Simulation summary

We ran DFT-r2SCAN on wurtzite GaN with 16.7% B on the cation sublattice ((0001) thin film under +1% biaxial strain, one quasirandom Ga40B8N48 supercell) (remark: not checked against measurements; linear only in small fields) and found that its static permittivity perpendicular to c (at fixed strain) is 10.70 and its static permittivity along c (at fixed strain) is 12.14.

We ran DFT-HSE06 on wurtzite Zn0.67Mg0.33O with yttrium substituted on 8.33% of cation sites and a compensating cation-vacancy concentration of 4.17% of cation sites (zero external stress, random alloy modelled by one Zn26Mg16Y4O48 SQS) (remark: not checked against measurements) and found that its static permittivity perpendicular to c (at fixed strain) is 8.36 and its static permittivity along c (at fixed strain) is 10.57.

We ran DFT-HSE06 on wurtzite BeO with Mg on 4.17% of the cation sites (stress-free, one quasi-random Be46Mg2O48 cell) (remark: not checked against measurements) and found that its static permittivity perpendicular to c (at fixed strain) is 6.83, its static permittivity along c (at fixed strain) is 7.66, its optical permittivity perpendicular to c is 2.92 and its optical permittivity along c is 2.98.

When wurtzite Ga0.75Sc0.25N with 4.17% Lu on the cation sublattice (zero external stress, random alloy modelled by one Ga34Sc12Lu2N48 SQS) is calculated with DFT-r2SCAN (remark: not checked against measurements), the static permittivity perpendicular to c (at fixed strain) is 10.59 and the static permittivity along c (at fixed strain) is 12.89.